First-principles data

the Bethe-Salpeter equation (on r²SCAN's bands, from G0W0's gap) run on barium indium oxide (Ba3In2O6) (I4/mmm) finished: calculated first bright exciton energy (based on the G0W0 gap) = 2.85 eV